Calculated properties

According to r2SCAN with HSE06 band edges, a Cu interstitial defect in rutile-type zinc fluoride has a unpaired electrons (charge +3) of 2, a unpaired electrons (charge +2) of 1, a unpaired electrons (charge +1) of 0.00, a unpaired electrons (charge 0) of 1 and a unpaired electrons (charge -1) of 0.00.